DFT results

Calculations on Zn replacing Hf near the interface of an amorphous HfO2 layer on amorphous InGaZnO4 (5.5 Å into the amorphous HfO2 from interface 2, at a site bonded to 7 O) with HSE06 hybrid DFT (remark: one site in one model; involves a charge at which the stack's own anions bond to each other; this method missed its lab check) yield an ε(0/-2) − E_VBM, a-InGaZnO4 of 1.79 eV, a conduction band minimum of amorphous InGaZnO4 minus the (0/-2) charge transition level of 0.83 eV, an ε(0/-2) − E_VBM, a-HfO2 of 1.41 eV and a conduction band minimum of amorphous HfO2 minus the (0/-2) charge transition level of 4.15 eV.
With B2GP-PLYP-D3(BJ)//ωB97X-D3(BJ), we obtain for the Cl-loss channel forming TaCl3(NiPr2)⁻ in DEA to gaseous TaCl4(NiPr2) (remark: not checked against measurements; a ground state's spin is unsure) a thermochemical threshold at 0 K of 2.82 eV.
Calculations on Sb5 cluster on Al(111) (lowest heaped or upright form) with r2SCAN+rVV10 yield a minimum Sb-Sb interatomic distance in the cluster of 2.88 angstrom, a closest contact with a surface Al atom of 2.70 angstrom, a sum of the Hirshfeld spin moments of the cluster atoms of 0.0 μ_B and a cluster/support interaction energy with the isolated cluster kept at its adsorbed geometry (positive for attraction) of 8.41 eV.
With r2SCAN meta-GGA, we obtain for interstitial Na at the Te core of the 30° Shockley partial in ZnTe (F-43m) (Burgers vector 1/6⟨112⟩, line along ⟨110⟩, glide plane (111), lowest core structure found, one defect per 17.3 Å of line) a nearest-neighbour distance of Na in the bulk, charge state +1 of 2.83 angstrom and a q_Löwdin(Na), bulk, defect charge +1 of 0.57 e.
With RPBE//rev-vdW-DF2, we obtain for Rh(acac)(cod) adsorbed on Rh(111) precovered with 5.1 O per nm² (1.57 nm² cell, acac: acetylacetonate, cod: 1,5-cyclooctadiene) (remark: the same calculation in rev-vdW-DF2 missed its lab check on clean surfaces) an adsorption energy (negative values indicate binding) of 1.62 eV and a change in E_ads with respect to the pristine surface (positive = less strongly bound) of 1.11 eV.
With r2SCAN meta-GGA, we obtain for rhenium incorporated on the silicon sublattice (Re_Si) in Si2CN4 (Aea2) (remark: the spin is unsure) an unpaired electron number in the q = +2 state of 1, an unpaired electron number in the q = +1 state of 2, an unpaired electron number in the q = 0 state of 1, an unpaired electron number in the q = -2 state of 1, an unpaired electron number in the q = -3 state of 0.0 and an on-site magnetic moment of Re in the +2 charge state, integrated over the PAW sphere of 0.75 μ_B.
Calculations on N on O's site next to a vacancy of O in Si2N2O (Cmc21) (in its lowest form at each charge) with DD-r2SCAN (remark: not checked against measurements) yield a P_min (q = -1, EF at VBM), lowest principal value of the elastic dipole tensor Pij (P > 0 for expansion) of -8.8 eV, a middle eigenvalue of the elastic dipole tensor, charge state -1, EF at the valence band maximum (positive for lattice expansion) of -5.3 eV and an elastic dipole tensor, max. principal value (q = -1, EF at VBM, > 0 for expansion) of -0.6 eV.
With LAK, we obtain for C on O's site in a stack of amorphous Al2O3 between TiN(001) electrodes with 5.2 more O per nm² (8.7 Å from the electrode's outer plane at interface 1, in the amorphous Al2O3, at a site bonded to 3 Al, 8.6×10¹³ per cm²) (remark: one site in one model; includes another atom's leaving its site; includes a wider rearrangement of the stack; a lone defect's would differ; not checked against measurements) a defect formation energy (DFE) at the electrode's EF, w.r.t. C(graphite) and molecular O2 of 8.78 eV.
With r2SCAN meta-GGA, we obtain for an O atom (bonded to 2 In, 1 Ga and 1 Zn; 3.10 Å from the defect) at interstitial H (charge +1; as a hydroxyl; nearest metals Ga at 2.5 Å, In at 2.6 Å, In at 2.7 Å, In at 2.8 Å and In at 2.8 Å) in amorphous In-Ga-Zn oxide (In:Ga:Zn = 3:2:1) (remark: such values missed their lab check; a learned potential made the glass) an electric quadrupole coupling constant C_Q of the O-17 nucleus of 2.49 MHz and a quadrupolar asymmetry parameter ηQ of 0.88.
Calculations on a Ga atom (bonded to 3 N at 1.90 Å; 2.1 Å from the defect's centre; 0.9 Å into the GaN from the interface at the Ga face (0001) of GaN) at an N vacancy with added H (charge +2; 1.4 Å into the GaN from the interface at the Ga face (0001) of GaN) in a stack of Al0.25Ga0.75N grown pseudomorphically on GaN(0001) with PBEsol ΔSCF on HSE06 geometries (remark: atoms' shifts narrowly missed their lab check; one small model of the interface; the alloy is an ordered stand-in; the passivant doesn't stay bonded at the defect) yield a Ga 2p chemical shift relative to the same atom in the absence of the defect of 1.21 eV, an initial-state contribution to the Ga 2p core-level shift relative to the same atom without the defect of 1.41 eV and a final-state (screening) contribution to the Ga 2p binding energy shift relative to the same atom in the defect-free structure of -0.20 eV.
With rev-vdW-DF2, we obtain for the CoCl2* → CoCl* + Cl* elementary reaction on Si-terminated CoSi2 ((111) facet) with an Cl precoverage of 9.0 per nm² (1.12 nm² cell) (remark: this method missed its lab check on clean surfaces' barriers; the surface itself rearranges; the layer rearranges into a higher form than its reference, and a lower one may exist; the saddle has no imaginary mode on a rigid slab; may include a further rebuilding of the surface; the saddle is mainly another motion than the bond's breaking) a reverse barrier referenced to the products adsorbed separately of 0.60 eV.
With HSE06 hybrid DFT, we obtain for N interstitial near the amorphous SiO2/amorphous InGaZnO4 interface (1.8 Å into the amorphous InGaZnO4 from interface 2, bonded to 1 Ga + 2 O at charge +3, bonded to 1 In + 1 O + 1 Si + 1 Zn at charge -1) (remark: one site in one model; not converged with the cell's size; this method missed its lab check) an ε(+3/+2) − E_VBM, a-InGaZnO4 of 1.20 eV, a conduction band minimum of amorphous InGaZnO4 minus the (+3/+2) charge transition level of 1.43 eV, an ε(+3/+2) − E_VBM, a-SiO2 of 2.36 eV and a conduction band minimum of amorphous SiO2 minus the (+3/+2) charge transition level of 5.11 eV.
With PBEsol ΔSCF on r2SCAN+rVV10 geometries, we obtain for a C atom (in a molecule with no bond to the surface; bonded to H and 2 N; C-N 1.32 to 1.34 Å) of intact adsorbed 1,2,4-triazole on Si(100)-(2×1), with one OH and one H on each dimer, and every OH on the same side of the row (coverage 0.85 per nm²) (remark: the surface is metastable, as it has a lower form) an EB(C 1s) (adsorbate-free surface E_vac = 0, calibrated to one experimental line) of 291.41 eV.
Calculations on gallium incorporated on the silicon sublattice complexed with a fluorine interstitial defect (Ga_Si–F_i) in 4H-SiC (in its lowest form at each charge) with HSE06 hybrid DFT (remark: not checked against measurements) yield an algebraically smallest eigenvalue of Pij, the elastic dipole tensor, in the 0 charge state (positive if the crystal expands) of 11.7 eV, a median of the three elastic dipole tensor eigenvalues for the defect with charge 0 (positive when the crystal tends to expand) of 14.5 eV and a largest principal value of the elastic dipole tensor in charge state 0 (positive for lattice expansion) of 35.3 eV.
With LAK on r2SCAN geometries, we obtain for an In atom (bonded to 6 O; 3.61 Å from the defect) at interstitial H (charge -1; as a hydroxyl; nearest metals Zn at 2.5 Å, Zn at 2.7 Å, In at 2.8 Å, In at 2.8 Å and In at 3.0 Å) in amorphous In-Zn oxide (In:Zn = 1:1) (remark: such values missed their lab check, which had only other elements; a learned potential made the glass; it may ionize in a larger cell; metals trap two of the electrons, and in HSE06 such forms are almost never as stable as charge +1) a quadrupole coupling constant C_Q of ¹¹⁵In of 210 MHz.
Calculations on a threefold-coordinated Ge with two Si and one Ge neighbours and an unpaired dangling bond, near SiO2 on relaxed Si0.5Ge0.5(001) (0.5 Å into the Si0.5Ge0.5 from interface 2, total charge +1, reaction: Ge-H + H in a bond of the channel → bare Ge + H2) with r2SCAN + transition-state theory with a kT/h prefactor (remark: one path at one site in one model; the same calculation in HSE06 missed its lab check) yield a log10 of the ZPE-corrected reverse rate constant in s⁻¹ at 125 °C of 6.8 and a log10 of the ZPE-corrected reverse rate constant in s⁻¹ at 400 °C of 9.5.
With RPBE on r2SCAN geometries, we obtain for lanthanum incorporated on the tantalum sublattice (La_Ta) in Ta2C (P-3m1) (remark: not checked against measurements) a La impurity formation energy, referenced to bulk La and bulk Ta of 4.54 eV.
Calculations on nickel incorporated on the aluminum sublattice (Ni_Al) in rhombohedral perovskite LaAlO3 (in its lowest form at each charge) with HSE06 hybrid DFT (remark: rough, as the host's stress is far from linear; not checked against measurements) yield an Ω_rel for q = -1 with EF at the valence-band maximum of 7.5 Å^3 and a relaxation volume for q = -1, EF at the CBM of 9.0 Å^3.
With HSE06 hybrid DFT, we obtain for O vacancy decorated with 2 H atoms near the amorphous ZrO2/amorphous Al2O3 interface (0.1 Å into the amorphous Al2O3 from interface 1) (remark: one site in one model; includes a wider rearrangement of the stack; a lower structure may be missing; the passivant doesn't stay bonded at the defect; not checked against measurements) an interstitial-H binding energy (positive if bound) relative to 2 separate H_i 4.7 Å into amorphous Al2O3, Fermi energy at the a-ZrO2 VBM of 0.26 eV and a BE (positive if bound) vs. 2 separate interstitial H 4.7 Å into a-Al2O3, EF at the a-ZrO2 gap centre of 0.26 eV.
With DFT-LDA, we obtain for SnS-type Janus monolayer Si2SeTe having Si–Se atoms on the top face and Si–Te atoms on the bottom face (relaxed from a polar start) (remark: not checked against measurements; rough, as the gap is nearly or fully closed; another form is lower than the polar one) a theoretical band-gap energy of 0.14 eV.
With r2SCAN meta-GGA, we obtain for a Zn atom (bonded to 4 O; 3.92 Å from the defect) at an O vacancy holding one H (charge -1; as H on metal; the missing O was bonded to 4 Zn; nearest metals Zn at 1.7 Å, Zn at 2.0 Å, Zn at 2.3 Å, Zn at 2.7 Å and Zn at 3.3 Å) in amorphous gallium zinc oxide with an atomic Ga:Zn ratio of 1:2 (remark: not checked against measurements; a learned potential made the glass; it may ionize in a larger cell; metals trap two of the electrons, and in HSE06 such forms are almost never as stable as charge +1; includes a lasting rearrangement of the glass; without the cell's charged background, about 0.2 eV higher per unit of positive charge; with the core hole its sign may differ) an initial-state contribution to the Zn 1s binding energy shift from the average over Zn atoms in the defect-free film of -0.17 eV and a defect-induced initial-state shift in the Zn 1s binding energy of the same atom of -0.14 eV.
With PBEsol on r2SCAN geometries, we obtain for tantalum incorporated on the hafnium sublattice (Ta_Hf) in HfB2 (P6/mmm) (rich limits set by the pure elements or spontaneous vacancies, ignoring other compounds) (remark: not checked against measurements; may not be converged with the cell's size) a Ta impurity formation energy in the Hf-rich limit, referenced to bulk Ta of 0.93 eV and a Ta impurity formation energy in the B-rich limit, referenced to bulk Ta of -2.31 eV.
With ωB97M-V without VV10//ωB97X-D3(BJ), we obtain for gaseous La(NEtMe)2(OH) (name: bis(ethylmethylamido)(hydroxo)lanthanum) a dipole moment μ of 2.02 D.
With r2SCAN with HSE06 band edges, we obtain for boron incorporated on the sulfur sublattice (B_S) in ordered ZnSe0.25S0.75 (P-43m) (an ordered alloy, in the growth that favours it most, with chemical potentials relative to the elements of -0.04 eV for B and -1.97 eV for S) (remark: an unsure finite-size correction; not checked against measurements) a defect formation energy at the valence band maximum (q = +5) of 1.21 eV, a defect formation energy at the valence band maximum (q = +4) of 1.51 eV and a defect formation energy at the valence band maximum (q = -3) of 11.23 eV.
Calculations on aluminum incorporated on the gallium sublattice complexed with manganese incorporated on the gallium sublattice (Al_Ga–Mn_Ga) in wurtzite GaN (P63mc) (charge -1, spin 5/2, about C1 symmetry, nucleus: N with 3 Ga at 1.90 to 1.91 Å and 1 Mn at 2.08 Å, 2.08 Å from the atom with the most spin) with HSE06 hybrid DFT yield an a_iso(¹⁴N) of 1.26 MHz, a nitrogen-14 anisotropic hyperfine parameter (A∥ − a)/2 of 0.32 MHz, a ¹⁴N nuclear quadrupole coupling constant of -1.53 MHz, an electric field gradient asymmetry parameter of 0.02, an integrated spin magnetization in the atom's Voronoi volume of 0.064 electrons and a Ns↑ − Ns↓ in the atom's PAW sphere of 0.002 electrons.
Calculations on fluorine substituting for oxygen in amorphous gallium zinc oxide with Ga:Zn = 1:1 (at an O site originally bonded to Ga at 1.88 Å, Ga at 1.88 Å, Ga at 1.97 Å) with DD-PBE0 (remark: a learned potential made the glass; not checked against measurements; one site in one model) yield a Fermi level, counted upwards from the conduction band minimum, at which the ion takes two electrons and parts into a neutral O vacancy and a distant ion (charge +1) of -0.50 eV.
With HSE06 hybrid DFT, we obtain for a germanium vacancy complexed with a germanium vacancy (V_Ge–V_Ge) in Ge-I (net spin 1 μB at charge -1 and 2 μB at charge -2) (remark: the spin is unsure; a lower electronic state was found; less sure for a partly filled level; depends on the cell's size; such values missed their lab check) a lattice relaxation energy in charge state -1, starting from the relaxed structure of charge state -2 of 0.02 eV, a S (q = -1, from the q = -2 geometry) of 2.0, an accepting-mode phonon energy ħΩ for charge state -1, along the -1/-2 configuration coordinate of 11 meV, a lattice relaxation energy in charge state -2, starting from the relaxed structure of charge state -1 of 0.02 eV, a S (q = -2, from the q = -1 geometry) of 2.0 and an accepting-mode phonon energy ħΩ for charge state -2, along the -1/-2 configuration coordinate of 11 meV.
With r2SCAN+rVV10, we obtain for the reaction O-H* + Zr(NEtMe)4 → O-Zr(NEtMe)3* + HNEtMe (first ligand exchange) on hydroxylated h-La2O3(0001) with 10.0 OH/nm² (1.20 nm² cell) (remark: this method missed its lab check on barriers; crowded by its periodic images; includes a rearrangement after desorption) an energetic span δE, max(Ej − Ei) with state j after state i, desorption included of 0.21 eV.
With DD-PBE0 on HSE06 geometries, we obtain for germanium incorporated on the aluminum sublattice complexed with lithium incorporated on the aluminum sublattice (Ge_Al–Li_Al) in wurtzite AlN (charge +1, spin 1, about C1 symmetry, nucleus: Li with 4 N at 1.90 to 2.30 Å, part of the defect, 2.17 Å from the atom with the most spin) (remark: the ground state is unsure) an isotropic hyperfine constant a(⁷Li) of -2.48 MHz, a lithium-7 axial hyperfine parameter (A∥ − a_iso)/2 of -1.63 MHz, a ⁷Li quadrupolar coupling constant CQ of 0.39 MHz and an integrated spin magnetization in the atom's Voronoi volume of 0.072 electrons.
Calculations on amorphous Ta75Si25 with one added B atom (relaxed from the largest voids, mean over sites) with RPBE on r2SCAN geometries (remark: not checked against measurements; a learned potential made the glass) yield a formation energy in the B-rich limit (bulk B reference) of -0.63 eV.
With r2SCAN ΔSCF on r2SCAN+rVV10 geometries, we obtain for a Hf atom (bonded to O, H and 11 C, and to Mo of the surface) of intact adsorbed Hf(MeCp)2Me(OMe) on bare Mo(110) (coverage 0.65 per nm²) (remark: its lab check passed, but had no case like this; partly dissociated, with a bond stretched by over 18%; its calibration, in a metal, may not carry over; at best metastable, as a reacted form is lower; less sure for a transition metal in a compound) a Hf 4f7/2 binding energy (referenced to the Fermi level, calibrated to one measured line) of 16.36 eV.
With DD-PBE0 on HSE06 geometries, we obtain for palladium incorporated on the hafnium sublattice (Pd_Hf) in monoclinic HfO2 (charge -3, spin 1/2, about C1 symmetry, nucleus: O with 3 Hf at 2.05 to 2.17 Å and 1 Pd at 2.12 Å, 2.12 Å from the atom with the most spin) an isotropic ¹⁷O hyperfine constant A_iso of -34.2 MHz, an A_dip(¹⁷O) (A∥ = A_iso + 2A_dip) of -5.98 MHz, a ¹⁷O nuclear quadrupole coupling e²Qq/h of -0.90 MHz and an integrated spin magnetization in the atom's Voronoi volume of 0.036 electrons.